Computed values

compound, space group, functional, remark, ω_max(Γ) [1/cm]
Ba2CuS3, "Immm, No. 71", DFT (PBEsol), without LO-TO splitting, 312
AgZn2InSe4, I-42m, DFT (r2SCAN), without LO-TO splitting, 221
Mg2BeZnSe4, "I-42m, No. 121", PET-MAD-S 1.6+D3(BJ) (machine-learned potential), without LO-TO splitting, 470
ordered Hg0.2Cd0.8Se0.8Te0.2, "Imm2, No. 44", PET-OMAD-S (machine-learned potential), without LO-TO splitting, 184